A surface Ir atom (bonded to 9 Ir, and to 2 C and Ir of the adsorbate; 0.3 Å above the adsorbate-free surface's top heavy atom) beside intact adsorbed (1,3-cyclohexadiene)(methylcyclopentadienyl)iridium on clean Ir(111) surface (coverage 0.98 per nm²) was studied in r²SCAN ΔSCF on r²SCAN+rVV10 geometries (remark: its lab check passed, but had no case like this; partly dissociated, with a bond stretched by over 18%), where its binding energy E_b of the iridium 4f7/2 level with respect to the Fermi energy after calibration to one experimental line equals 60.59 eV, its E_B(Ir 4f7/2) − E_B(substrate Ir 4f7/2) equals -0.21 eV, its initial-state part of BE(Ir 4f7/2) − BE(substrate Ir 4f7/2) equals -0.30 eV and its Ir 4f7/2 core-level shift from the substrate line (final-state part only) equals 0.09 eV.